perovskite MnVO3 was studied in r2SCAN+U, where its energy of formation equals -2.3 eV/atom.
NiBSb2 (Cmmm) was studied in r2SCAN+rVV10, where its energy of formation equals 0.1 eV/atom.
Within r2SCAN+rVV10, Ga3S4 (P1) is found to have an energy of formation of -0.8 eV/atom.
Within r2SCAN+rVV10, BiIrO3 (P2_1/c) (without spin polarization) is found to have an energy of formation of -1.0 eV/atom.
Within DFT (r2SCAN), LuOsPd (P3m1) is found to have an energy of formation of -0.6 eV/atom.
Within DFT (r2SCAN), Fe5Co4Ge (R-3m) is found to have an energy of formation of -0.2 eV/atom.
Within r2SCAN+rVV10, VO2(M1) (P21/c) is found to have an energy of formation of -2.7 eV/atom. In the lab, VO2 (P21/c) shows a formation enthalpy of -342 kcal/mol for V2O4, or -2.47 eV/atom (298 K).
Within DFT (r2SCAN), ZnGaAlO4 (P4_122) is found to have an energy of formation of -2.4 eV/atom.
LiBeTiF7 (R3) was studied in r2SCAN+U, where its energy of formation equals -3.5 eV/atom.
Within r2SCAN+U, Ni2WO5 (P4mm) is found to have an energy of formation of -1.5 eV/atom.
Y2CuHfO6 (P2_1/c) was studied in DFT (r2SCAN), where its energy of formation equals -3.1 eV/atom.
AgGa2As (P4/mmm) was studied in r2SCAN+rVV10, where its energy of formation equals 0.1 eV/atom.
Within r2SCAN+rVV10, GaSn2O3(BO3) (P2_1/c) is found to have an energy of formation of -2.0 eV/atom.
BaAl2ZrO6 (P-1) was studied in DFT (r2SCAN), where its energy of formation equals -3.4 eV/atom.
Within DFT (r2SCAN), ScHfGe2N5 (Pnma) is found to have an energy of formation of -1.0 eV/atom.
Within DFT (r2SCAN), Sc4CoPd3Sb4 (P-43m) is found to have an energy of formation of -1.0 eV/atom.